Computed values

Compound	Space group	Theory	Remark	ΔE_f [eV per atom]
Cl6 Cr2 In1	P-31m	PBEsol	-	-1.00
Br1 Cl5 K2 Ti1	I4mm	HSE06	-	-1.87
ordered In2BiSe0.75S0.25	C222	r2SCAN	-	-0.29
Co2Pt7	Fmmm	r2SCAN+rVV10	doubtful: it includes the strain energy of another functional's geometry	-0.12